compound	symmetry	case	observed	method	remark	result
trigonal Al₂GaN₂P	P3m1, trigonal	-	-	LDA	-	heat of formation -0.80 eV atom⁻¹
orthorhombic MoSi₄W	Cmmm, orthorhombic	-	-	PET-MAD-S 1.6 (machine-learned potential)	-	heat of formation -0.39 eV atom⁻¹
wurtzite zinc monoxide	P6₃mc, hexagonal	-1.5% biaxial strain in (0001), no Poisson relaxation	unstrained ZnO (P63mc): band gap 3.2 eV (bulk)	HSE06@PBE	-	calculated bandgap energy 2.64 eV
B2 ruthenium monoaluminide	-	+2.4% biaxial strain in (001), no Poisson relaxation	-	PBEsol	without LO-TO splitting	highest optical phonon frequency at Γ 293 1/cm
InAuPdSn	P3m1	-	-	r²SCAN	without LO-TO splitting	highest optical phonon frequency at Γ 189 1/cm
rhombohedral zinc silicon nitride (ZnSiN₂)	R3m, rhombohedral	-	-	r2SCAN+D4	-	volume per atom 10.4 A^3/atom
zincblende boron nitride	-	-	-	PBE	-	directionally averaged hole effective mass (harmonic mean) 0.520 m₀
trigonal Al₂AsGaP₂	P3m1, trigonal	-	-	PBEsol	-	frequency of the lowest Γ-point optical mode (negative values denote imaginary frequencies) 67.06 1/cm; average electronic part of the relative permittivity 9.578; mean κ_lat (T = 300 K) 38.88 W/(m K); lattice thermal conductivity perpendicular to the c axis at 300 K 43.79 W/(m K); c-axis phonon thermal conductivity κ_ph at T = 300 K 29.07 W/(m K); average κ_L at 300 K (isotopically pure) 39.43 W/(m K)